Q: What does r²SCAN give for a Ga atom (neighbours O at 1.88, 1.94, 1.94, 1.97 and 1.98 Å; nearest metal In at 3.01 Å; 3.2 Å from the defect) at interstitial H (charge +1; as a hydroxyl; nearest metals Ga at 2.3 Å, In at 2.5 Å, Ga at 2.7 Å, Ga at 2.8 Å and In at 3.1 Å) in amorphous indium-gallium oxide (1:2 In:Ga) (remark: not checked against measurements; a learned potential made the glass; without the cell's charged background, about 0.2 eV higher per unit of positive charge; with the core hole its sign may differ)?
A: The initial-state Ga 1s binding-energy shift (relative to its element's mean in the defect-free film) is -0.14 eV and the initial-state Ga 1s binding-energy shift (relative to the same atom without the defect) is 0.27 eV.

Q: What does r²SCAN give for a Ga atom (with a share of the trapped electrons; neighbours O at 2.01, 2.04, 2.05 and 2.13 Å; nearest metal Zn at 2.69 Å; 1.56 Å from the defect) at an O vacancy (charge 0; the missing O was bonded to 2 Ga and 1 Zn; nearest metals Zn at 1.5 Å, Ga at 1.6 Å, Ga at 2.3 Å, Ga at 2.5 Å and Ga at 3.4 Å) in amorphous In-Ga-Zn oxide (In:Ga:Zn = 2:1:1) (remark: not checked against measurements; a learned potential made the glass; with the core hole its sign may differ)?
A: The initial-state Ga 1s binding-energy shift (relative to its element's mean in the defect-free film) is 0.32 eV and the initial-state Ga 1s binding-energy shift (relative to the same atom without the defect) is 0.06 eV.

Q: What does r²SCAN give for a Ga atom (bonded to 4 O; 3.62 Å from the defect) at an O vacancy holding one H (charge -1; as H on metal; the missing O was bonded to 2 In, 1 Ga and 1 Zn; nearest metals In at 1.9 Å, Ga at 1.9 Å, Zn at 2.0 Å, In at 2.7 Å and Ga at 3.6 Å) in amorphous phase of InGaZnO$_4$ (270 K/ps quench) (remark: not checked against measurements; a learned potential made the glass; it may ionize in a larger cell; metals trap two of the electrons, and in HSE06 such forms are almost never as stable as charge +1; without the cell's charged background, about 0.2 eV higher per unit of positive charge; with the core hole its sign may differ)?
A: The initial-state Ga 1s binding-energy shift (relative to its element's mean in the defect-free film) is 0.09 eV and the initial-state Ga 1s binding-energy shift (relative to the same atom without the defect) is 0.00 eV.

Q: What does r²SCAN give for a Ga atom (bonded to 5 O; 3.64 Å from the defect) at interstitial H (charge -1; as a hydroxyl; nearest metals Zn at 2.5 Å, In at 2.7 Å, In at 2.7 Å, In at 2.9 Å and Ga at 3.1 Å) in amorphous 4:2:3 indium-gallium-zinc oxide (remark: not checked against measurements; a learned potential made the glass; it may ionize in a larger cell; metals trap two of the electrons, and in HSE06 such forms are almost never as stable as charge +1; without the cell's charged background, about 0.2 eV higher per unit of positive charge; with the core hole its sign may differ)?
A: The initial-state Ga 1s binding-energy shift (relative to its element's mean in the defect-free film) is 0.21 eV and the initial-state Ga 1s binding-energy shift (relative to the same atom without the defect) is 0.11 eV.